Calculated properties

r²SCAN run on PdSbSe [No. 198] (remark: without LO-TO splitting) finished: highest Γ-point phonon frequency = 190 cm-1